Simulation summary

| Crystal | Symmetry | Method | Enthalpy of formation [eV/atom] |
|---|---|---|---|
| LaCdPO | R-3m | DFT (r2SCAN) | -2.0 |
| MnCoIrGa | F-43m | DFT (r2SCAN) | -0.4 |
| Sr3RhCu3 | C2/m | DFT (r2SCAN) | -0.1 |
| AcPtAl2Ge | I4mm | DFT (r2SCAN) | -1.0 |